First-principles data

SrZnOSe (P63mc, no. 186); strained cells' stresses (r2SCAN+rVV10); P-wave modulus (AMSET input): 108 GPa
ZnSbO2Cl (P21/c), no spin; r2SCAN+rVV10; density: 4.31 g cm⁻³; E_coh: 3.73 eV per atom